Simulation summary

## Pd2Bi3 [R-3c, No. 167]
r²SCAN+rVV10 results
Fermi-level density of states: 0.50 per eV per atom

## C3H9N9O [P2_1, No. 4]
r²SCAN+rVV10 results
cell volume per atom: 8.4 Å^3/atom

## Ca4GeSi [R-3m]
r2SCAN meta-GGA results
ΔEf: -0.64 eV/atom

## Cs7Fe4Te8 [Cc]
HSE06 hybrid DFT results
computed band gap: 1.48 eV

## Eu2As6O11 [P1, No. 1]
r2SCAN meta-GGA results
energy above the convex hull: 46 meV per atom
atomization energy per atom: 4.53 eV/atom
crystal density: 5.23 g/cm³

## Sc2RhGa [Fm-3m, No. 225]
r2SCAN meta-GGA results
unscreened free-carrier plasma energy ħω_p: 5.29 eV
position of the lowest plasmon resonance: 13.53 eV
percentage of solar radiation absorbed by an opaque slab: 44 %
VLT (10 nm film): 54 %
mean imaginary part of the interband dielectric function from 800 to 2500 nm: 27

## Sr2Al3Si [Pmm2]
r2SCAN meta-GGA results
ρλ product along the least favorable axis: 35.6 ×10⁻¹⁶ Ω m²

## Zr2Nb2Pd [I4/mmm, No. 139]
r2SCAN meta-GGA results
volume-normalized absorption cross section of a small nanosphere in water (400–700 nm): 13 μm²/μm³
volume-normalized absorption cross section of a small nanosphere in water (700–1350 nm): 3.8 μm²/μm³

## CaNiGe2O6 [P2_1/c, No. 14]
r²SCAN+U results
hole effective mass along c: 2.5 m₀

## SrPbTeO6 [P-31c, No. 163]
r²SCAN shifted to the HSE06 gap results
refractive index perpendicular to the c axis at 589 nm: 1.98
refractive index along the c axis at 589 nm: 1.87

## Li2Rh2P [P4/mbm, No. 127]
r2SCAN meta-GGA results
nearest-neighbour bond length d(Rh–P): 2.21 angstrom
nearest-neighbour bond length d(Li–Rh): 2.61 angstrom

## TaMoPd4 [Pmmm, No. 47]
r2SCAN meta-GGA results
remark: metallic, and in good metals electrons carry most of the heat
ratio of bulk to shear moduli (K/G): 2.45
speed of longitudinal sound waves: 5.30 km/s
transverse speed of sound: 2.72 km/s
mean sound velocity vm: 3.05 km/s
Debye characteristic temperature: 367 K
minimal lattice thermal conductivity (k_min): 0.98 W/(m K)

## Rb2TlAgBr4 [Cmcm, No. 63]
r²SCAN+rVV10 results
nearest-neighbour bond length d(Ag–Br): 2.71 angstrom
nearest-neighbour bond length d(Rb–Br): 3.25 angstrom
nearest-neighbour bond length d(Tl–Br): 3.37 angstrom

## BaAu2As2 [C2/m, No. 12]
r2SCAN meta-GGA results
Fermi-level density of states: 0.17 per eV per atom

## Ca3Au4Ge2 [C2/m, No. 12]
r2SCAN meta-GGA results
unscreened free-carrier plasma energy ħω_p: 3.88 eV
lowest unscreened intraband plasma energy over electric-field directions: 2.78 eV
position of the lowest plasmon resonance: 12.02 eV
plasmonic figure of merit −ε′/ε″ at 633 nm: 0.21
percentage of solar radiation absorbed by an opaque slab: 42 %
VLT (10 nm film): 32 %

## AcGa [Cmcm, No. 63]
r2SCAN meta-GGA results
L* value: 77
a* coordinate in CIELAB color space: 1
b*: -2
CIELAB chroma C*: 3

## La6OsCl10 [P-1, No. 2]
r²SCAN+rVV10 results
pressure derivative of the band gap: 1.6 meV/GPa
computed band gap volume deformation potential: -0.04 eV
computed hydrostatic deformation potential of the lowest direct gap (dE/d ln V): 0.43 eV
bulk modulus under hydrostatic loading: 25.8 GPa

## Cs4Na3CeF12 [Im-3m, No. 229]
r2SCAN meta-GGA results
cesium electric field gradient (Vzz): 9.48 ×10²¹ V/m²
η of the EFG at Cs: 0.57
modulus of the cesium nuclear quadrupole coupling e²Qq/h: 0.786 MHz
highest-frequency Cs NQR line: 0.163 MHz
sodium electric field gradient (Vzz): 1.49 ×10²¹ V/m²
η of the EFG at Na: 0.21

## PbCeAg2Br8 [P-1]
r²SCAN+rVV10 results
electron density-of-states effective mass: 32 m₀
effective density of states at the conduction band edge at 300 K: 4.6e+21 per cm³
E_CB2 − E_CB1: 0.10 eV
hole effective mass: 2.3 m₀
mdh*: 5.0 m₀
Nv at 300 K: 2.8e+20 per cm³

## Mn2SnF6 [C2/m, No. 12]
r²SCAN+U results
ΔEf: -2.70 eV/atom

## NiRuIrPt [P4mm, No. 99]
r2SCAN meta-GGA results
interband imaginary permittivity ε″ at 3 eV: 18
interband imaginary permittivity ε″ at 5 eV: 5.7

## Hf3NiC [Cmcm, No. 63]
r2SCAN meta-GGA results
real permittivity ε′ at 633 nm: -4.2
imaginary part of the dielectric function at 633 nm: 19

## YMgB5O10 [P21/c]
r2SCAN meta-GGA results
occupation n_4d per Y atom: 1.1
DOS-weighted average of E − E_VBM over occupied Y 4d states: -2.82 eV
occupation n_2p per B atom: 1.1
DOS-weighted average of E − E_VBM over occupied B 2p states: -5.11 eV
occupation n_2p per O atom: 5.0
DOS-weighted average of E − E_VBM over occupied O 2p states: -2.93 eV

## La6PtO12 [R-3, No. 148]
r2SCAN meta-GGA results
magnitude of the spin contribution to the platinum magnetic moment in the presence of SOC: 0.48 μB
net spin moment μS from a spin-orbit calculation: 1.60 μB per formula unit